Computed values

According to HSE06 on r²SCAN geometries, an O atom (bonded to 2 Ga and 1 Zn; 2.49 Å from the defect) at interstitial H (charge -1; as a hydroxyl; nearest metals Ga at 2.4 Å, Zn at 2.5 Å, Zn at 2.5 Å, Zn at 2.9 Å and Ga at 3.1 Å) in amorphous InGaZnO4 of low density (5.53 g/cm³) (remark: such values missed their lab check; a learned potential made the glass; it may ionize in a larger cell; metals trap two of the electrons, and in HSE06 such forms are almost never as stable as charge +1; includes a lasting rearrangement of the glass) has a ¹⁷O quadrupolar coupling constant C_Q of 5.60 MHz.

At the r²SCAN level, an O atom (bonded to 3 Ga; 3.50 Å from the defect) at interstitial H (charge +1; as a hydroxyl; nearest metals Zn at 2.4 Å, Ga at 2.4 Å, In at 2.4 Å, Ga at 2.8 Å and In at 2.8 Å) in amorphous In-Ga-Zn oxide (In:Ga:Zn = 1:2:1) (remark: such values missed their lab check; a learned potential made the glass) shows a ¹⁷O quadrupolar coupling constant C_Q of 5.66 MHz and an EFG asymmetry parameter η of 0.19.

At the LAK on r²SCAN geometries level, an O atom (neighbours Ga at 1.96 Å (which has 5 O), Zn at 1.97 Å (4 O), Zn at 1.98 Å (5 O), Zn at 2.06 Å (4 O); 3.55 Å from the defect) at an O vacancy (charge 0; the missing O was bonded to 1 In, 1 Ga and 2 Zn; nearest metals Ga at 1.4 Å, Zn at 1.4 Å, In at 2.5 Å, Zn at 2.7 Å and Zn at 3.4 Å) in amorphous In-Ga-Zn-O (In:Ga:Zn = 1:3:2) (remark: such values missed their lab check; a learned potential made the glass) shows a ¹⁷O quadrupolar coupling constant C_Q of 2.80 MHz and an EFG asymmetry parameter η of 0.23.

At the LAK on r²SCAN geometries level, an O atom (bonded to 1 In, 1 Ga and 1 Zn; 3.28 Å from the defect) at an O vacancy holding two H (charge +2; as one H on metal and a hydroxyl; the missing O was bonded to 3 In and 1 Zn; nearest metals Zn at 1.8 Å, In at 2.1 Å, In at 2.4 Å, In at 2.4 Å and Ga at 3.8 Å) in amorphous In-Ga-Zn-O (In:Ga:Zn = 2:1:1) (remark: such values missed their lab check; a learned potential made the glass) shows a ¹⁷O quadrupolar coupling constant C_Q of 4.31 MHz.

According to HSE06 on r²SCAN geometries, an O atom (bonded to 2 In and 2 Zn; to 2 In and 1 Zn without the defect; 3.50 Å from the defect) at an O vacancy holding one H (charge +1; as H on metal; the missing O was bonded to 2 In and 2 Zn; nearest metals Zn at 2.0 Å, In at 2.2 Å, Zn at 2.2 Å, In at 2.3 Å and Ga at 3.7 Å) in amorphous In-Ga-Zn oxide (In:Ga:Zn = 5:1:6) (remark: such values missed their lab check; a learned potential made the glass) has a ¹⁷O quadrupolar coupling constant C_Q of -3.67 MHz.

According to LAK on r²SCAN geometries, an O atom (bonded to 1 In and 3 Zn at 1.93 to 2.16 Å) in amorphous In-Ga-Zn-O (In:Ga:Zn = 4:1:1) (quenched structure 1, no defects) (remark: such values missed their lab check; a learned potential made the glass) has a ¹⁷O quadrupolar coupling constant C_Q of 2.76 MHz.

According to r²SCAN, an O atom (of a hydroxyl; neighbours In at 2.04 Å (which has 5 O), In at 2.16 Å (6 O); H at 0.984 Å; 0.98 Å from the defect) at interstitial H (charge -1; as a hydroxyl; nearest metals In at 2.6 Å, In at 2.7 Å, In at 2.9 Å, In at 2.9 Å and Ga at 3.2 Å) in amorphous In-Ga-Zn oxide (In:Ga:Zn = 3:2:1) (remark: such values missed their lab check; a learned potential made the glass; it may ionize in a larger cell; metals trap two of the electrons, and in HSE06 such forms are almost never as stable as charge +1; the sign means little, as η is near 1) has a ¹⁷O quadrupolar coupling constant C_Q of 5.99 MHz and an EFG asymmetry parameter η of 0.81.

At the r²SCAN level, an O atom (bonded to 3 Ga; 3.33 Å from the defect) at interstitial H (charge -1; as H on metal; nearest metals Zn at 1.7 Å, Ga at 1.7 Å, Zn at 3.1 Å, Ga at 3.2 Å and Zn at 3.2 Å) in amorphous Ga-Zn-O with Ga:Zn = 5:1 (remark: such values missed their lab check; a learned potential made the glass; usually not the lowest form at this charge; includes a lasting rearrangement of the glass) shows a ¹⁷O quadrupolar coupling constant C_Q of 6.18 MHz and an EFG asymmetry parameter η of 0.74.

According to r²SCAN, an O atom (bonded to 3 In and 1 Ga at 1.91 to 2.35 Å) in amorphous In-Ga-O with In:Ga = 1:1 (quenched structure 2, no defects) (remark: such values missed their lab check; a learned potential made the glass) has a ¹⁷O quadrupolar coupling constant C_Q of -3.42 MHz and an EFG asymmetry parameter η of 0.64.

According to r²SCAN, an O atom (bonded to 4 In; 3.97 Å from the defect) at interstitial H (charge -1; as a hydroxyl; nearest metals In at 2.5 Å, Zn at 2.7 Å, In at 2.7 Å, In at 2.8 Å and In at 3.1 Å) in amorphous In-Ga-Zn oxide (In:Ga:Zn = 3:1:1) (remark: such values missed their lab check; a learned potential made the glass; it may ionize in a larger cell; metals trap two of the electrons, and in HSE06 such forms are almost never as stable as charge +1; includes a lasting rearrangement of the glass) has a ¹⁷O quadrupolar coupling constant C_Q of 3.35 MHz and an EFG asymmetry parameter η of 0.51.

At the HSE06 on r²SCAN geometries level, an O atom (bonded to 4 In at 2.14 to 2.23 Å) in amorphous In-Ga-Zn-O (In:Ga:Zn = 10:1:1) (quenched structure 1, no defects) (remark: such values missed their lab check; a learned potential made the glass) shows a ¹⁷O quadrupolar coupling constant C_Q of 2.21 MHz.

At the r²SCAN level, an O atom (bonded to 1 In, 1 Ga and 1 Zn at 1.84 to 2.17 Å) in amorphous In-Ga-Zn oxide (In:Ga:Zn = 2:1:2) (defect-free, quenched sample 1) (remark: such values missed their lab check; a learned potential made the glass) shows a ¹⁷O quadrupolar coupling constant C_Q of 3.56 MHz and an EFG asymmetry parameter η of 0.42.

At the r²SCAN level, an O atom (bonded to 3 Ga; 2.46 Å from the defect) at interstitial H (charge -1; as H on metal; nearest metals Ga at 1.6 Å, Ga at 2.5 Å, Ga at 2.6 Å, Ga at 2.8 Å and Ga at 3.7 Å) in non-crystalline Ga2O3 (remark: such values missed their lab check; a learned potential made the glass; usually not the lowest form at this charge; includes a lasting rearrangement of the glass) shows a ¹⁷O quadrupolar coupling constant C_Q of 5.14 MHz and an EFG asymmetry parameter η of 0.33.

At the r²SCAN level, an O atom (neighbours Ga at 1.86 Å (which has 4 O), Zn at 1.93 Å (4 O), In at 2.28 Å (5 O), In at 2.63 Å (4 O); 2.73 Å from the defect) at an O vacancy (charge 0; the missing O was bonded to 2 In and 2 Zn; nearest metals In at 1.8 Å, In at 2.2 Å, Zn at 2.4 Å, Zn at 3.0 Å and Zn at 3.4 Å) in amorphous In-Ga-Zn oxide (In:Ga:Zn = 1:1:4) (remark: such values missed their lab check; a learned potential made the glass; it may ionize in a larger cell) shows a ¹⁷O quadrupolar coupling constant C_Q of 3.72 MHz and an EFG asymmetry parameter η of 0.77.

According to HSE06 on r²SCAN geometries, an O atom (bonded to 3 Ga; 3.57 Å from the defect) at interstitial H (charge +1; as a hydroxyl; nearest metals Ga at 2.3 Å, Zn at 2.3 Å, Ga at 2.4 Å, Ga at 2.6 Å and Zn at 2.8 Å) in amorphous Ga-Zn-O with Ga:Zn = 1:1 (remark: such values missed their lab check; a learned potential made the glass) has a ¹⁷O quadrupolar coupling constant C_Q of 6.14 MHz.

At the HSE06 on r²SCAN geometries level, an O atom (bonded to 1 In, 1 Ga and 1 Zn; 3.04 Å from the defect) at an O vacancy holding one H (charge -1; as H on metal; the missing O was bonded to 1 In and 2 Zn; nearest metals Zn at 1.9 Å, Zn at 2.3 Å, Zn at 2.9 Å, In at 2.9 Å and Zn at 3.3 Å) in amorphous In-Ga-Zn-O (In:Ga:Zn = 1:1:2) (remark: such values missed their lab check; a learned potential made the glass; it may ionize in a larger cell; metals trap two of the electrons, and in HSE06 such forms are almost never as stable as charge +1; includes a lasting rearrangement of the glass) shows a ¹⁷O quadrupolar coupling constant C_Q of -3.04 MHz.

At the r²SCAN with semicore states level, an O atom (bonded to 1 In and 2 Ga at 1.80 to 2.15 Å) in amorphous In-Ga-Zn-O (In:Ga:Zn = 2:2:1) (quenched structure 5, no defects) (remark: such values missed their lab check; a learned potential made the glass) shows a ¹⁷O quadrupolar coupling constant C_Q of 5.20 MHz.

According to LAK on r²SCAN geometries, an O atom (neighbours Ga at 1.87 Å (which has 5 O), Ga at 1.88 Å (4 O), Ga at 1.96 Å (4 O); 2.87 Å from the defect) at an O vacancy (charge +2; the missing O was bonded to 2 In and 2 Ga; nearest metals Ga at 2.0 Å, In at 2.4 Å, In at 3.0 Å, Ga at 3.1 Å and In at 3.3 Å) in amorphous In-Ga oxide (In:Ga = 1:5) (remark: such values missed their lab check; a learned potential made the glass; includes a lasting rearrangement of the glass) has a ¹⁷O quadrupolar coupling constant C_Q of 5.42 MHz and an EFG asymmetry parameter η of 0.65.

At the r²SCAN level, an O atom (bonded to 3 In and 1 Zn; 3.13 Å from the defect) at an O vacancy holding one H (charge -1; as H on metal; the missing O was bonded to 1 Ga and 2 Zn; nearest metals Zn at 2.0 Å, Zn at 2.0 Å, Ga at 2.1 Å, In at 2.6 Å and Ga at 3.3 Å) in amorphous In-Ga-Zn-O (In:Ga:Zn = 5:1:3) (remark: such values missed their lab check; a learned potential made the glass; metals trap two of the electrons, and in HSE06 such forms are almost never as stable as charge +1) shows a ¹⁷O quadrupolar coupling constant C_Q of 2.52 MHz and an EFG asymmetry parameter η of 0.34.

At the HSE06 on r²SCAN geometries level, an O atom (bonded to 2 In and 1 Zn; 3.05 Å from the defect) at an O vacancy (charge +2; the missing O was bonded to 2 In, 1 Ga and 1 Zn; nearest metals In at 2.0 Å, Zn at 2.2 Å, Ga at 2.3 Å, In at 2.7 Å and Zn at 3.3 Å) in amorphous In-Ga-Zn oxide (In:Ga:Zn = 1:3:6) (remark: such values missed their lab check; a learned potential made the glass; includes a lasting rearrangement of the glass) shows a ¹⁷O quadrupolar coupling constant C_Q of 4.02 MHz.

According to HSE06 on r²SCAN geometries, an O atom (bonded to 3 Ga; 3.01 Å from the defect) at interstitial H (charge +1; as a hydroxyl; nearest metals Zn at 2.3 Å, Ga at 2.4 Å, Zn at 2.6 Å, Zn at 2.8 Å and Ga at 3.1 Å) in amorphous Ga-Zn-O with Ga:Zn = 2:1 (remark: such values missed their lab check; a learned potential made the glass) has a ¹⁷O quadrupolar coupling constant C_Q of 5.09 MHz.

According to r²SCAN, an O atom (bonded to 3 In; 3.55 Å from the defect) at interstitial H (charge -1; as H on metal; nearest metals In at 2.0 Å, In at 2.0 Å, In at 2.6 Å, In at 2.8 Å and In at 3.4 Å) in amorphous In2O3 (remark: such values missed their lab check; a learned potential made the glass; usually not the lowest form at this charge) has a ¹⁷O quadrupolar coupling constant C_Q of 4.42 MHz and an EFG asymmetry parameter η of 0.10.

At the LAK on r²SCAN geometries level, an O atom (bonded to 1 In, 1 Ga and 1 Zn; 2.97 Å from the defect) at interstitial H (charge -1; as H on metal; nearest metals In at 1.9 Å, In at 2.1 Å, In at 3.0 Å, Zn at 3.3 Å and Ga at 3.6 Å) in amorphous In-Ga-Zn-O (In:Ga:Zn = 4:2:3) (remark: such values missed their lab check; a learned potential made the glass; usually not the lowest form at this charge; the sign means little, as η is near 1) shows a ¹⁷O quadrupolar coupling constant C_Q of 4.35 MHz.

At the HSE06 on r²SCAN geometries level, an O atom (bonded to 3 In; 2.46 Å from the defect) at an O vacancy (charge 0; the missing O was bonded to 4 In; nearest metals In at 2.0 Å, In at 2.1 Å, In at 2.3 Å, In at 2.4 Å and In at 3.5 Å) in amorphous In-Zn-O with In:Zn = 5:1 (remark: such values missed their lab check; a learned potential made the glass; it may ionize in a larger cell) shows a ¹⁷O quadrupolar coupling constant C_Q of 5.36 MHz.

At the HSE06 on r²SCAN geometries level, an O atom (bonded to 5 Zn; to 4 Zn without the defect; 2.61 Å from the defect) at interstitial H (charge -1; as H on metal; nearest metals Zn at 1.7 Å, Zn at 1.8 Å, Zn at 2.5 Å, Zn at 2.6 Å and Zn at 3.0 Å) in amorphous In-Zn-O with In:Zn = 1:3 (remark: such values missed their lab check; a learned potential made the glass; usually not the lowest form at this charge; includes a lasting rearrangement of the glass) shows a ¹⁷O quadrupolar coupling constant C_Q of 0.69 MHz.

At the LAK on r²SCAN geometries level, an O atom (bonded to 1 In and 3 Zn; 2.60 Å from the defect) at an O vacancy holding two H (charge +2; as one H on metal and a hydroxyl; the missing O was bonded to 3 In; nearest metals In at 2.1 Å, In at 2.2 Å, In at 2.9 Å, Zn at 3.5 Å and In at 3.6 Å) in amorphous In-Zn-O with In:Zn = 1:5 (remark: such values missed their lab check; a learned potential made the glass; the sign means little, as η is near 1) shows a ¹⁷O quadrupolar coupling constant C_Q of -2.23 MHz.

According to r²SCAN with semicore states, an O atom (bonded to 3 In and 1 Zn at 1.99 to 2.20 Å) in amorphous In-Zn oxide (In:Zn = 2:1) (defect-free, quenched sample 1) (remark: such values missed their lab check; a learned potential made the glass) has a ¹⁷O quadrupolar coupling constant C_Q of 1.84 MHz.

At the LAK on r²SCAN geometries level, an O atom (bonded to 2 In and 1 Ga; 2.38 Å from the defect) at interstitial H (charge -1; as H on metal; nearest metals In at 1.8 Å, In at 2.0 Å, Ga at 2.8 Å, In at 3.0 Å and In at 3.6 Å) in amorphous In-Ga-O with In:Ga = 1:2 (remark: such values missed their lab check; a learned potential made the glass; usually not the lowest form at this charge; includes a lasting rearrangement of the glass) shows a ¹⁷O quadrupolar coupling constant C_Q of 6.22 MHz.

At the r²SCAN level, an O atom (bonded to 4 In at 2.13 to 2.25 Å) in amorphous In-Ga-Zn oxide (In:Ga:Zn = 2:1:3) (defect-free, quenched sample 1) (remark: such values missed their lab check; a learned potential made the glass) shows a ¹⁷O quadrupolar coupling constant C_Q of -1.60 MHz and an EFG asymmetry parameter η of 0.87.